DFT results

Calculations on Be3 Ir3 Pt1 Tc1 (P4mm) with time-dependent r²SCAN yield a main peak of electron energy loss by TDDFT of 28.5 eV.